First-principles data

With r2SCAN+rVV10, we obtain for the reaction O-H* + Hf(NMe2)4 → O-Hf(NMe2)3* + HNMe2 (Hf(NMe2)4 = tetrakis(dimethylamido)hafnium) at a full inhibitor layer of 1,2-ethanedithiol (bound by ethanedithiol + OH* → C2H5S2* + H2O; 3.3 per nm²) on a-HfO2 with an OH site density of 6.7 sites/nm² (surface cell area 1.19 nm²) (remark: not checked against measurements; a surface atom is drawn up, over an unknown barrier; one patch of a glass that a learned potential made) a reaction energy from the separated reactants to the adsorbed products of -0.90 eV and a reaction energy including product desorption, relative to the separated reactants of -0.11 eV.